{"formula": "tetragonal Yb3Al2O5F2", "sg": "I4/mmm, tetragonal", "xc": "GGA-PBEsol", "Eg (PBEsol, f bands excluded, Hubbard-I valence) [eV]": 3.0}
{"formula": "rhombohedral europia", "sg": "R-3c, rhombohedral", "xc": "GGA-PBEsol", "Eg (PBEsol, f bands excluded, Hubbard-I valence) [eV]": 3.8}
{"formula": "tetragonal SmSbSe", "sg": "P4/nmm, tetragonal", "xc": "GGA-PBEsol", "Eg (PBEsol, f bands excluded, Hubbard-I valence) [eV]": 0.0}
{"formula": "monoclinic La3SmAl2", "sg": "P21/m, monoclinic", "xc": "GGA-PBEsol", "Eg (PBEsol, f bands excluded, Hubbard-I valence) [eV]": 0.0}
{"formula": "Sm4Tl3Si2", "sg": "Cmmm", "xc": "GGA-PBEsol", "Eg (PBEsol, f bands excluded, Hubbard-I valence) [eV]": 0.0}
{"formula": "SmAl2Sn2", "sg": "P-3m1", "xc": "GGA-PBEsol", "Eg (PBEsol, f bands excluded, Hubbard-I valence) [eV]": 0.0}
{"formula": "Sm5Ge3C", "sg": "P63/mcm", "xc": "GGA-PBEsol", "Eg (PBEsol, f bands excluded, Hubbard-I valence) [eV]": 0.0}
{"formula": "monoclinic EuSbO4", "sg": "P2/c, monoclinic", "xc": "GGA-PBEsol", "Eg (PBEsol, f bands excluded, Hubbard-I valence) [eV]": 2.5}
{"formula": "hexagonal Tm2In", "sg": "P63/mmc, hexagonal", "xc": "GGA-PBEsol", "Eg (PBEsol, f bands excluded, Hubbard-I valence) [eV]": 0.0}
{"formula": "hexagonal Sm3Y3MoTe2", "sg": "P-62m, hexagonal", "xc": "GGA-PBEsol", "Eg (PBEsol, f bands excluded, Hubbard-I valence) [eV]": 0.0}
{"formula": "rock-salt europium telluride", "xc": "GGA-PBEsol", "Eg (PBEsol, f bands excluded, Hubbard-I valence) [eV]": 1.0}
{"formula": "rhombohedral NaEu(CO3)2", "sg": "R-3, rhombohedral", "xc": "GGA-PBEsol", "Eg (PBEsol, f bands excluded, Hubbard-I valence) [eV]": 4.3}